Computed values

Crystal  Case  Method  Remark  Result
gaseous GaMe2(NCO)  name: (isocyanato)dimethylgallium  ωB97M-V without VV10//ωB97X-D3(BJ)  -  permanent dipole moment 3.95 D
Li–Cu pair (neutral atoms, isolated)  lowest electronic state found, positive if the Cu end is positive  scalar-relativistic r2SCAN  -  net electric dipole at a pair distance of 0.3 Å -0.38 D; net electric dipole at a pair distance of 0.35 Å -0.54 D; net electric dipole at a pair distance of 0.4 Å -0.71 D; net electric dipole at a pair distance of 0.45 Å -0.91 D; net electric dipole at a pair distance of 0.5 Å -1.14 D; net electric dipole at a pair distance of 0.6 Å -4.99 D
gaseous GeFCl2  name: dichlorofluorogermyl radical  ωB97M-V without VV10//ωB97X-D3(BJ)  -  permanent dipole moment 1.67 D
Al–W pair (neutral atoms, isolated)  lowest electronic state found, positive if the W end is positive  scalar-relativistic r2SCAN  -  net electric dipole at a pair distance of 0.25 Å 1.84 D; net electric dipole at a pair distance of 0.3 Å 1.08 D; net electric dipole at a pair distance of 0.35 Å 0.71 D; net electric dipole at a pair distance of 0.4 Å -0.29 D; net electric dipole at a pair distance of 0.45 Å 2.68 D; net electric dipole at a pair distance of 0.5 Å 1.31 D
gaseous Hf(NMe2)(OiPr)3  -  PBE0-D3(BJ)  -  dipole moment μ 0.58 D; E_HOMO -5.96 eV; calculated HOMO/LUMO gap, ΔEH-L 5.70 eV; zero-point correction 983.3 kJ mol⁻¹; absolute entropy at 298 K (standard state) 712 J/(mol K); harmonic vibrational frequency of the most intense IR band 1202 cm⁻¹
O–Kr pair (neutral atoms, isolated)  lowest electronic state found, positive if the Kr end is positive  scalar-relativistic r2SCAN  -  net electric dipole at a pair distance of 1.6 Å 3.15 D; net electric dipole at a pair distance of 1.8 Å 3.39 D; net electric dipole at a pair distance of 2 Å 1.43 D; net electric dipole at a pair distance of 2.2 Å 1.19 D; net electric dipole at a pair distance of 2.4 Å 0.88 D; net electric dipole at a pair distance of 2.6 Å 0.61 D
gaseous BH2(OtBu)  name: (tert-butoxy)borane  ωB97M-V without VV10//ωB97X-D3(BJ)  -  permanent dipole moment 1.96 D
gaseous MoHCl3  name: trichlorohydridomolybdenum  ωB97M-V without VV10//ωB97X-D3(BJ)  -  permanent dipole moment 0.30 D
an isolated pair of neutral O and Mo atoms  lowest electronic state found, positive if the Mo end is positive  scalar-relativistic r2SCAN  -  net electric dipole at a pair distance of 0.45 Å 1.97 D; net electric dipole at a pair distance of 0.5 Å 1.35 D; net electric dipole at a pair distance of 0.6 Å 0.73 D; net electric dipole at a pair distance of 0.7 Å -0.49 D; net electric dipole at a pair distance of 0.8 Å -3.83 D; net electric dipole at a pair distance of 0.9 Å -3.41 D
an isolated pair of neutral He and Li atoms  lowest electronic state found, positive if the Li end is positive  scalar-relativistic r2SCAN  -  net electric dipole at a pair distance of 2 Å -2.54 D; net electric dipole at a pair distance of 2.2 Å -2.15 D; net electric dipole at a pair distance of 2.4 Å -1.73 D; net electric dipole at a pair distance of 2.6 Å -1.33 D; net electric dipole at a pair distance of 2.8 Å -1.01 D; net electric dipole at a pair distance of 3 Å -0.76 D
gaseous CH3N(CH3)Si(CH3)2SiCl2CH3  -  ωB97X-D3(BJ)  -  total dipole moment 2.54 D
gaseous FeI2(CO)3  name: tricarbonyldiiodoiron  ωB97M-V without VV10//ωB97X-D3(BJ)  a ground state's spin is unsure  permanent dipole moment 2.43 D